Simulation summary

Ta4NiGa intermetallic [No. 124] by r2SCAN → mean atomic volume 16.1 Å³/atom
full-Heusler GeLiPd2 by r2SCAN → mean atomic volume 13.7 Å³/atom
ordered Rb0.5K0.5Te [No. 194] by r²SCAN+rVV10 → mean atomic volume 43.7 Å³/atom
bismuth mercury tin fluoride BiHgSn2F4 [No. 2] by r2SCAN → mean atomic volume 22.0 Å³/atom